## KTlRhMo2O3(PO4)3 (space group P2_1/m)
r2SCAN+U results
mean atomic volume: 14 Å^3/atom

## Ag2Cu(SO4)F2 (space group Cm)
r2SCAN results
ρ_calc: 5.16 g/cm³
formation energy with respect to competing phases: 43 meV atom⁻¹
cohesive energy per atom: 3.74 eV/atom

## Mn3Si8B48 (space group Pm)
r2SCAN results
remark: the magnetic order is undecided
maximum on-site magnetic moment: 3.90 μB
saturation magnetisation μ_0M_s: 0.10 T
abs(P(E_F)): 26 %
energy advantage of parallel spin alignment over the best alternative arrangement: -10 meV per magnetic atom

## SrInGaO4 (space group P2/c)
r2SCAN results
formation energy per atom: -2.2 eV/atom